1. Zn4Ga [R-3m]: r²SCAN average QTAIM charge of Zn 0.02 e, average QTAIM charge of Ga -0.08 e
2. LaPd2GeP [I4mm]: r²SCAN average QTAIM charge of La 1.61 e, average QTAIM charge of Pd -0.41 e, average QTAIM charge of Ge -0.06 e, average QTAIM charge of P -0.72 e